Calculated properties

r²SCAN predicts that Sn2FeTe2F2 (P-4m2, no. 115) has an electron density of states mass of 0.77 m_e, an effective density of conduction states at 300 K of 1.7e+19 per cm³, a distance to the next conduction band of its spin of 0.00 eV, a hole mass of 3.0 m_e, a hole density of states mass of 7.3 m_e and an effective density of valence states at 300 K of 5e+20 per cm³.
r²SCAN gives monoclinic BiBaO3 (C2/m, no. 12) an elastic constant (C44) of 33.0 GPa, an elastic constant (C55) of 62.1 GPa, an elastic constant (C66) of 34.3 GPa, an elastic constant (C15) of 5.8 GPa, an elastic constant (C25) of -12.4 GPa and an elastic constant (C35) of -10.4 GPa.
r²SCAN gives NiAs-type BiNi a field gradient Vzz (Ni) of -2.45 ×10²¹ V/m², a field gradient's asymmetry (Ni) of 0.00, a quadrupole coupling size (Ni) of 9.58 MHz, a highest NQR line (Ni) of 4.79 MHz, a field gradient Vzz (Bi) of 15.7 ×10²¹ V/m² and a field gradient's asymmetry (Bi) of 0.00.
r²SCAN gives Sc5Pd4Au (P4/mmm) an elastic constant (C11) of 168 GPa, an elastic constant (C12) of 94.4 GPa, an elastic constant (C13) of 99.9 GPa, an elastic constant (C33) of 161 GPa, an elastic constant (C44) of 42.7 GPa and an elastic constant (C66) of 43.9 GPa.
r²SCAN predicts that CuTlIO6 (P312, no. 149) has a sizes of spin moments (with spin-orbit coupling, Cu) of 0.75 μB and a net spin moment (with spin-orbit coupling) of 1.14 μB per formula unit.
r²SCAN predicts that quasi-skutterudite Sn13Co4Ca3 has a states at Fermi level with spin-orbit coupling of 0.54 per eV per atom.
r²SCAN gives Zr4Ru5In intermetallic (P4/mmm, no. 123) a volume of 17 Å³/atom.
r²SCAN gives the nickel rhodium antimonide Ni2RhSb6 (P-31m, no. 162) an elastic constant (C11) of 191 GPa, an elastic constant (C12) of 63.1 GPa, an elastic constant (C13) of 71.1 GPa, an elastic constant (C33) of 138 GPa, an elastic constant (C44) of 84.1 GPa and an elastic constant (C15) of 8.6 GPa.